Computed values

AlAsB₃N₃ (space group #25) by MS2 (remark: doubtful) => hole effective mass (harmonic mean over directions) 0.413 m₀
hemimorphite (H₂O₅SiZn₂) by r2SCAN meta-GGA => hole effective mass (harmonic mean over directions) 2.491 m₀
LiNa₅S₆ (space group #38) by WC => hole effective mass (harmonic mean over directions) 0.938 m₀
Ta2NbVO10 (space group Pm), +2% biaxial strain in the (100) plane by GLLB-SC (remark: doubtful) => hole effective mass (harmonic mean over directions) 2.991 m₀
HfSnTe₄ (space group #82), +2.4% biaxial strain in the (001) plane, other dimensions held by DFT (PBE) => hole effective mass (harmonic mean over directions) 0.593 m₀, strain energy E_s 1.488 meV/atom, mean in-plane normal stress in the tension-positive convention 0.283 GPa
half-Heusler ScPdSb (space group F-43m) by DFT-LDA => hole effective mass (harmonic mean over directions) 0.308 m₀
Ge4SSe2Te (space group Pm) by GLLB-SC => hole effective mass (harmonic mean over directions) 0.356 m₀
ordered Na₀.₅Li₀.₅S (space group #156) by PBEsol+D3(BJ) (remark: doubtful) => hole effective mass (harmonic mean over directions) 0.825 m₀
pyrite-type tin dioxide (space group #205), -1% biaxial strain in the (111) plane by DFT (PBE) (remark: doubtful) => hole effective mass (harmonic mean over directions) 2.342 m₀
AlB₃N₄ (space group #12), +0.5% biaxial strain in the (001) plane by rVV10 (remark: doubtful) => hole effective mass (harmonic mean over directions) 1.671 m₀
InO₄ScZn (space group #160) by DFT (PBEsol) => hole effective mass (harmonic mean over directions) 1.915 m₀
Cd₃S₅SeZn₃ (space group #156) by DFT (PBE) => hole effective mass (harmonic mean over directions) 0.318 m₀
CaHfKNbO₆ (space group #216) by DFT-LDA (remark: doubtful) => hole effective mass (harmonic mean over directions) 1.345 m₀
GeBiSbTe4 (space group R-3m), +2% uniaxial strain along [1-100], other dimensions held by rVV10 => hole effective mass (harmonic mean over directions) 0.096 m₀, strain energy E_s 3.217 meV/atom, uniaxial stress (tension positive) 1.452 GPa
AlGa₃P₂Sb₂ (space group #38) by DFT (PBEsol) (remark: doubtful: the gap is so narrow that the bands may be inverted) => hole effective mass (harmonic mean over directions) 0.087 m₀
O₆Pb₂ScTa (space group #38) by DFT (PBEsol) => hole effective mass (harmonic mean over directions) 0.556 m₀, G_Hill 52.90 GPa, Young's modulus (Voigt–Reuss–Hill average) 138.3 GPa
La₃O₇Ta (space group #20) by DFT (PBEsol) => hole effective mass (harmonic mean over directions) 1.832 m₀
ordered W₀.₅Mo₀.₅O₂, 2D sheet by DFT (PBE) => hole effective mass (harmonic mean over directions) 0.770 m₀
In4Se3S (space group P3m1) by PBE+D4 => hole effective mass (harmonic mean over directions) 0.136 m₀
BN₂Na₃ (space group #14), +0.8% biaxial strain in the (100) plane by r2SCAN meta-GGA => hole effective mass (harmonic mean over directions) 3.472 m₀
lithium arsenate (Li₃AsO₄) (space group #31), +1.2% uniaxial strain along [001] by DFT (PBEsol) => hole effective mass (harmonic mean over directions) 2.865 m₀, strain energy E_s 0.456 meV/atom, uniaxial stress (tension positive) 1.236 GPa
manganese chromite (MnCr₂O₄) (space group #109) by WC (remark: doubtful) => hole effective mass (harmonic mean over directions) 3.602 m₀
ordered Sc₀.₅In₀.₅N (space group #12), -0.5% biaxial strain in the (001) plane by DFT (PBEsol) (remark: doubtful) => hole effective mass (harmonic mean over directions) 0.551 m₀
La2MgSnO6 (space group P4/mmm) by DFT (PBEsol) (remark: doubtful) => hole effective mass (harmonic mean over directions) 1.143 m₀